[transition-state theory on rev-vdW-DF2//r²SCAN+rVV10] amorphous HfO2 surface with an OH density of 6.7 nm⁻², reaction Si3H8 → SiH2(SiH3)* + SiH3*, in-plane cell area 1.19 nm², pressure of the gas 10 Pa (remark: this method missed its lab check on sticking probabilities; a higher saddle may lie on the way; a lower path may exist; one patch of a glass that a learned potential made; other bonds change too; with estimated vibrations): log10 of the forward rate constant from the adsorbed state (s⁻¹) at 250 °C = 0.9
[transition-state theory on r²SCAN+rVV10] bare TiN(100) slab, reaction Ru(tmm)(CO)3 → Ru(tmm)(CO)2* + CO* (Ru(tmm)(CO)3 = tricarbonyl(trimethylenemethane)ruthenium) at a full inhibitor layer of phenylphosphonic acid (bound by PhPO3H2 → PC6H6O3* + ½ H2; 4.5 per nm²), less one molecule per cell,, in-plane cell area 1.78 nm², pressure of the gas 10 Pa (remark: not checked against measurements; a higher saddle may lie on the way; from a constrained structure, not a true saddle; with estimated vibrations): log10 of the net rate per site in s⁻¹ at 150 °C, for this reaction in the absence of competing ones = -27.2, log10 of the net rate per site in s⁻¹ at 250 °C, for this reaction in the absence of competing ones = -22.5, log10 of the net rate per site in s⁻¹ at 350 °C, for this reaction in the absence of competing ones = -19.2